Q: What does DFT-r2SCAN give for LaHfIr (space group P4/nmm)?
A: The La 5d orbital occupancy per atom is 2.3, the occupied La 5d band center relative to the Fermi level is -1.79 eV, the La 4f orbital occupancy per atom is 0.2, the occupied La 4f band center relative to the Fermi level is -1.89 eV, the Hf 5d orbital occupancy per atom is 2.9 and the occupied Hf 5d band center relative to the Fermi level is -2.48 eV.